Simulation summary

| Compound | Symmetry | System | Theory | Remark | Result |
|---|---|---|---|---|---|
| polar o-phase (Pca21) Hf0.5Zr0.5O2 (001) film with 6 layers of metal ions and vacuum on both sides | - | slab with 4 H2O taken up per side in a 26 Å² cell, c as the polar axis, Hf planes alternating with Zr planes, positive/negative faces defined as cut | r2SCAN+rVV10 | not checked against measurements; the film left that phase as it relaxed, and what it became depends on the search | ECN of cation layer 1 from the P+ surface 6.8; ECN of cation layer 2 from the P+ surface 6.7; ECN of cation layer 3 from the P+ surface 6.7; ECN of cation layer 4 from the P+ surface 6.7; ECN of cation layer 5 from the P+ surface 6.7; ECN of cation layer 6 from the P+ surface 6.8 |
| In-Ga-O in the amorphous phase (In:Ga at. ratio 1:5) | - | Ga atom (bonded to 4 O; 2.55 Å from the defect) at interstitial H (charge +1; as a hydroxyl; nearest metals Ga at 2.3 Å, Ga at 2.4 Å, Ga at 2.5 Å, In at 3.1 Å and In at 3.2 Å) | LAK on r2SCAN geometries | such values missed their lab check; a learned potential made the glass | nuclear quadrupole coupling constant C_Q of ⁷¹Ga -13.8 MHz |
| (0001) face of beta-Si3N4 bearing 6.0 NH2 and 6.0 NH species per square nanometre | - | O atom (in O2; bonded to O, and to Si of the surface; accepting an H bond from N) of reacted O3 (split into O2 (on Si) and H2NO (with NH2 from the slab, with no bond to the surface)), coverage 0.67 × 10¹⁴ cm⁻² | HSE06 ΔSCF on r2SCAN+rVV10 geometries | not checked against measurements; other products may be lower; less sure, as electrons probably drifted into a level that the hole pulls down | O 1s core-electron binding energy shift (ΔCEBE) relative to O bound to O in an isolated O3 molecule -5.13 eV |
| YReB4 | Pbam | r2SCAN structure, axes c < a < b | r2SCAN + Boltzmann transport with a constant mean free path | not checked against measurements | relative resistivity change in a transverse magnetic field (orbital effect, averaged over three axes, B times mean free path of 100 T nm) 2.7 %; relative resistivity change in a transverse magnetic field (orbital effect, averaged over three axes, B times mean free path of 1000 T nm) 62 %; three-axis-averaged longitudinal orbital magnetoresistance at Bλ = 100 T·nm 1.0 %; three-axis-averaged longitudinal orbital magnetoresistance at Bλ = 1000 T·nm 18 % |
| polar o-phase (Pca21) ZrO2 (010) film with 6 layers of metal ions and vacuum on both sides | - | polarization axis c, +1.5% applied biaxial strain, adsorbate-free | LDA on r2SCAN+rVV10 geometries | not checked against measurements | bulk energy change from the unstrained monoclinic (P21/c) phase to the parent crystal at the slab's strain 82.4 meV per cation |
| monolayer H-WTe2 on a polar monolayer of α-In2Se3 | - | 2×2 on √3×√3 cells, rotated by 30°, the polar layer strained to fit, the polar layer's dipole away from H-WTe2, which lies on its sixfold side | rev-vdW-DF2 with spin-orbit coupling | not checked against measurements; rough, as the gap is nearly or fully closed | valence band maximum relative to the vacuum above (at K in the supercell's folded zone) -4.656 eV; share of the VBM partial charge density in layer 1 from the bottom 4 %; share of the VBM partial charge density in layer 2 from the bottom 96 %; conduction-band minimum (CBM) at Γ in the folded zone, measured from the upper vacuum level -5.013 eV; CBM weight on layer 1 from the bottom 63 %; CBM weight on layer 2 from the bottom 37 % |
| interstitial H in amorphous InGaZnO4 of low density (5.53 g/cm³) | - | mean over sites | HSE06 (relaxed in HSE06) | a learned potential made the glass; not checked against measurements; some of its traps are shallow in r2SCAN, and may ionise in a larger cell | total energy of the O–H configuration with two electrons trapped nearby minus that of the hydride, both at charge -1 -0.50 eV |
| gaseous TeF2⁺ | - | doublet, cation of: tellurium difluoride | ωB97X-D3(BJ) | - | harmonic vibrational wavenumber (mode 1 of 3, in increasing order) 236 1/cm; harmonic vibrational wavenumber (mode 2 of 3, in increasing order) 750 1/cm; harmonic vibrational wavenumber (mode 3 of 3, in increasing order) 762 1/cm |